Simulation summary

According to HSEsol+SOC, the neutral point defect Zn(Ga) in Zr2ZnGa3 [R-3m] (simulation box of 24 atoms) has an average DOS within approximately ±0.4 eV of the Fermi level of 0.405 states/eV per atom. At the optB88-vdW level, Sc4Ru3Ga [R-3m] shows an average DOS within approximately ±0.4 eV of the Fermi level of 0.487 states/eV per atom. According to r²SCAN, TaNi3Pd3Al [Fmm2] has an average DOS within approximately ±0.4 eV of the Fermi level of 0.283 states/eV per atom and an alloy formation enthalpy from the P4/mmm parent compounds TaPd6Al and TaNi6Al of 55.65 meV/atom. According to r²SCAN, the neutral point defect V(Al) (13-fold site) in Co3CuAl4 [P4/mmm] (simulation box of 32 atoms) has an average DOS within approximately ±0.4 eV of the Fermi level of 0.364 states/eV per atom.